Simulation summary

Compound; Case; Theory; Nearest-neighbor C–N distance (3 N atoms) [Å]; Harmonic carbon–nitrogen stretch constant for the 3 closest nitrogen atoms [eV/Å²]; Distance between C and its 4th closest N neighbour [Å]; Spring constant along the line from carbon to the 4th closest nitrogen atom [eV/Å²]
c-BN; substitutional C impurity at the B site, electrically neutral, paramagnetic with 1 unpaired e⁻; HSE06; 1.45; 18.9; 2.03; 6.2